r²SCAN+rVV10//rev-vdW-DF2 run on orthorhombic PtSi finished: ΔH_f(298 K), harmonic approximation = -0.686 eV/atom
rev-vdW-DF2 run on Ir4Si5 (No. 11) finished: ΔH_f(298 K), harmonic approximation = -0.626 eV/atom
RPBE//rev-vdW-DF2 run on TaCl5 (No. 12) (remark: not checked against measurements; has imaginary modes) finished: enthalpy of formation at 298 K from solid Ta and Cl2 gas at 1 bar (harmonic approximation) = -1.275 eV/atom
RPBE//rev-vdW-DF2 run on NiBr2 (No. 166) (remark: not checked against measurements; open d shells are described poorly without a U) finished: enthalpy of formation at 298 K from solid Ni and Br2 gas at 1 bar (harmonic approximation) = -0.363 eV/atom
RPBE//rev-vdW-DF2 run on Ti7P4 (No. 12) (remark: not checked against measurements) finished: ΔH_f(298 K) from Ti(s) and P(s, black), harmonic approximation = -1.119 eV/atom
r²SCAN+rVV10//rev-vdW-DF2 run on V8O (No. 136) (remark: not checked against measurements; open d shells are described poorly without a U) finished: enthalpy of formation at 298 K from solid V and O2 gas at 1 bar (harmonic approximation) = -0.556 eV/atom
rev-vdW-DF2 run on Zn6Mo (No. 225) (remark: not checked against measurements) finished: ΔH_f(298 K), harmonic approximation = -0.025 eV/atom
optB88-vdW//rev-vdW-DF2 run on Rh2B (No. 62) (remark: not checked against measurements) finished: ΔH_f(298 K), harmonic approximation = -0.192 eV/atom
rev-vdW-DF2 run on Ti7Br16 (No. 58) (remark: not checked against measurements; has imaginary modes; open d shells are described poorly without a U) finished: enthalpy of formation at 298 K from solid Ti and Br2 gas at 1 bar (harmonic approximation) = -1.406 eV/atom
rev-vdW-DF2 run on orthorhombic Co2P (remark: not checked against measurements; a lower electronic state may exist) finished: ΔH_f(298 K) from Co(s) and P(s, black), harmonic approximation = -0.521 eV/atom
optB88-vdW//rev-vdW-DF2 run on rhombohedral B4C (R-3m) (remark: not checked against measurements) finished: ΔH_f(298 K), harmonic approximation = -0.056 eV/atom
rev-vdW-DF2 run on Hf5Al3 (P63/mcm) (remark: has imaginary modes) finished: ΔH_f(298 K), harmonic approximation = -0.283 eV/atom
r²SCAN+rVV10//rev-vdW-DF2 run on NbCl5 (No. 12) (remark: not checked against measurements; has imaginary modes) finished: enthalpy of formation at 298 K from solid Nb and Cl2 gas at 1 bar (harmonic approximation) = -1.560 eV/atom
RPBE//rev-vdW-DF2 run on D022 Al3Nb finished: ΔH_f(298 K), harmonic approximation = -0.415 eV/atom
rev-vdW-DF2 run on Pt7Zn12 (Pbam) (remark: not checked against measurements) finished: ΔH_f(298 K), harmonic approximation = -0.475 eV/atom
optB88-vdW//rev-vdW-DF2 run on TiF4 (No. 62) (remark: not checked against measurements; has imaginary modes) finished: enthalpy of formation at 298 K from solid Ti and F2 gas at 1 bar (harmonic approximation) = -3.504 eV/atom
optB88-vdW//rev-vdW-DF2 run on Al4Cu9 (No. 215) finished: ΔH_f(298 K), harmonic approximation = -0.204 eV/atom
optB88-vdW//rev-vdW-DF2 run on ZrB12 (Fm-3m) (remark: not checked against measurements) finished: ΔH_f(298 K), harmonic approximation = -0.234 eV/atom
RPBE//rev-vdW-DF2 run on Ti3B4 (No. 71) (remark: not checked against measurements) finished: ΔH_f(298 K), harmonic approximation = -0.925 eV/atom
RPBE//rev-vdW-DF2 run on ZrI2 (No. 31) (remark: not checked against measurements) finished: enthalpy of formation at 298 K from solid Zr and I2 gas at 1 bar (harmonic approximation) = -0.837 eV/atom
RPBE//rev-vdW-DF2 run on γ′-Ni3Al (Pm-3m) finished: ΔH_f(298 K), harmonic approximation = -0.417 eV/atom
RPBE//rev-vdW-DF2 run on ScZn2 (P63/mmc) (remark: not checked against measurements) finished: ΔH_f(298 K), harmonic approximation = -0.329 eV/atom
RPBE//rev-vdW-DF2 run on fluorite-type NbH2 (Fm-3m) (remark: not checked against measurements) finished: enthalpy of formation at 298 K from solid Nb and H2 gas at 1 bar (harmonic approximation) = -0.118 eV/atom
rev-vdW-DF2 run on Nb5Si3 (I4/mcm) finished: ΔH_f(298 K), harmonic approximation = -0.653 eV/atom